{"formula": "YZrZn2", "sg": "P4/mmm", "xc": "r2SCAN", "log moment slope with log volume": 2.32, "hydrostatic bulk modulus [GPa]": 83.8}
{"formula": "Ta2FeCoRh2Zn2", "sg": "P-4m2", "xc": "r2SCAN", "nearest neighbours (Ta–Fe) [Å]": 2.61, "nearest neighbours (Ta–Rh) [Å]": 2.61, "nearest neighbours (Co–Zn) [Å]": 2.62, "nearest neighbours (Rh–Zn) [Å]": 2.62}
{"formula": "ZnIn2Po4", "sg": "I-4", "xc": "r2SCAN+rVV10", "energy above hull [meV/atom]": 0.0, "cohesive energy [eV/atom]": 2.69, "density [g/cm³]": 7.45, "formation energy with spin-orbit coupling [eV/atom]": -0.215}
{"formula": "YNpBr6", "sg": "C2", "xc": "r2SCAN+rVV10", "mean electron mass [electron masses]": 26.00}